First-principles data

| Compound | Symmetry | Method | Shear modulus [GPa] | Young's modulus [GPa] |
|---|---|---|---|---|
| Ba2CeCu4O8 | Cmmm | r2SCAN | 52 | 136 |